Simulation summary

formula, symmetry, case, functional, remark, result
gas-phase reaction SiCl2(CH3)2 → SiCl(CH2)(CH3) + HCl, -, -, ωB97M(2)//PBE0-D3(BJ), not checked against measurements, enthalpy change for the reaction at 298 K 332.3 kJ mol⁻¹
B-Nb2O5, C2/c, interstitial As, DD-RSH-CAM, a lower state may be missing; this method missed its lab check, (3+/2+) triple donor level above the valence band 4.22 eV; (3+/2+) triple donor level below the conduction band 0.75 eV; (2+/−) transition level above the valence band 4.23 eV; (2+/−) transition level below the conduction band 0.74 eV
gaseous CF3OO, -, name: trifluoromethylperoxyl radical, ωB97M-V//ωB97X-D3(BJ), -, "energy change on geometry relaxation after vertical ionization of the neutral (cation breaks into loosely associated fragments) -1.67 eV; ΔE_relax (anion, neutral geometry → anion geometry) -0.79 eV"
non-crystalline InGaZnO4, -, "Zn atom (bonded to 4 O at 1.89 to 2.12 Å), melt-quench model no. 4, without defects", DFT-r2SCAN, such values missed their lab check; a learned potential made the glass, nuclear quadrupole coupling constant C_Q of ⁶⁷Zn -30.4 MHz; quadrupolar asymmetry parameter ηQ 0.49